compound, symmetry, system, functional, remark, result
hexagonal MgTi5, "P-6m2, no. 187", at 10 GPa, HSE03, without LO-TO splitting, maximum zone-center phonon frequency (no LO-TO splitting) 326 1/cm
CsVSe2, C2/c, -, PET-OMat-S (machine-learned potential), -, bulk modulus K 15 GPa
cubic LuCu4In, "F-43m, no. 216", +1.2% biaxial strain in the (001) plane, r2SCAN, -, wavenumber of the lowest-lying optical phonon at the Brillouin zone centre (negative if imaginary) 110.8 1/cm
TiNH, F-43m, -, HSE03, without LO-TO splitting, maximum zone-center phonon frequency (no LO-TO splitting) 1154 1/cm
monoclinic SrCaGe2TeS3, "Pm, no. 6", -, PET-OMat-S (machine-learned potential), -, average volume per atom 27 A^3/atom
Tl3VSe4, I-43m, -, TM, -, ΔE_f -0.5 eV per atom
cubic Cs2SrCdCl6, "Fm-3m, no. 225", -, HSE06, -, lattice constant a 10.97 Å; theoretical density 3.418 g/cm³; mean NN distance 2.906 Å
cubic HfIrAuIn, "F-43m, no. 216", -, PET-OMAD-S (machine-learned potential), without LO-TO splitting, maximum zone-center phonon frequency (no LO-TO splitting) 152 1/cm
GeB, Iba2, -, LDA, -, DOS within ~0.2 eV of E_F 0.128 states/eV per atom
tetragonal CsRbLi2S2, "P4mm, no. 99", -, SG4, -, θ_D from the mean sound velocity 239.1 K
rhombohedral La2CrCoO6, "R-3, no. 148", -, PBEsol+U, doubtful: it includes the strain energy of another functional's geometry, mixing enthalpy with respect to R-3c LaCoO3 and R-3c LaCrO3 21.31 meV per atom
tetragonal Ge5Si, "I-4m2, no. 119", +0.8% biaxial strain in the (001) plane, HSE06, -, lattice constant a 4.011 Å; c lattice constant 16.81 Å; theoretical density 4.804 g/cm³; mean NN distance 2.440 Å; shortest Ge nearest-neighbour distance 2.423 Å; distance from germanium to the furthest atom in its first coordination sphere 2.460 Å